Computed values

| Compound | Symmetry | Theory | Plasma energy ħω_p [eV] | Fermi velocity v_F (rms) [×10⁵ m/s] | Product of resistivity and mean free path [×10⁻¹⁶ Ω m²] | ħω_p,min [eV] | Highest plasma frequency ω_p in any direction [eV] | Figure of merit ρλ along the optimal transport axis [×10⁻¹⁶ Ω m²] |
|---|---|---|---|---|---|---|---|---|
| YRhZnSi2 | I-4m2 | r²SCAN | 4.25 | 5.63 | 16.2 | 3.98 | 4.76 | 12.2 |
| ReGa₃ | P4₂/mnm | r²SCAN | 1.93 | 2.16 | 31.6 | 1.92 | 1.94 | 30.5 |
| NbRu₂Zn | P4/mmm | r²SCAN | 4.75 | 5.54 | 12.8 | 3.61 | 5.23 | 10.6 |
| Y₂Cu₃Ga₅ | P4̄m2 | r²SCAN | 5.27 | 7.70 | 14.4 | 5.13 | 5.54 | 14.1 |
| La₃Ge₃Si | Imm2 | r²SCAN | 2.77 | 3.92 | 28.0 | 2.10 | 3.66 | 15.7 |
| Ti₂InSb₃ | P4̄m2 | r²SCAN | 2.08 | 3.86 | 48.6 | 1.46 | 2.33 | 40.3 |
| Rb₃Co₂Br₈ | R3̄m | r²SCAN+U+rVV10 | 1.10 | 1.53 | 71.4 | 0.17 | 1.34 | 48.3 |
| La₂PtCuGe₄ | Amm2 | r²SCAN | 3.25 | 5.24 | 26.2 | 2.59 | 3.74 | 20.6 |
| Ba₆Mg₂In | Fmmm | r²SCAN | 2.29 | 3.39 | 33.6 | 1.93 | 2.56 | 26.7 |
| Sc5BiSb4 | Immm | r²SCAN+rVV10 | 2.68 | 6.90 | 48.1 | 2.67 | 2.70 | 47.6 |
| NiCuIn₃ | Imma | r²SCAN | 4.96 | 7.67 | 16.1 | 3.84 | 5.96 | 11.2 |
| PtCu₅Al₂ | Pbam | r²SCAN | 6.02 | 7.33 | 10.6 | 5.69 | 6.26 | 10.1 |